DFT results

orthorhombic Ca2GeS4 (Pnma); r2SCAN+rVV10; crystal density: 2.66 g/cc; energy relative to competing phases: -21 meV per atom; E_coh: 4.58 eV per atom; vs experimental value: density = 2.58 g/cm³ (orthorhombic)